DFT results

## AlAs4GaIn2 (I-4, no. 82)
PBEsol results
ΔE_f: -0.3 eV/atom

## Ge8Si5Sn3 (Pmm2, no. 25)
PW91 results
computed band gap: 0.0 eV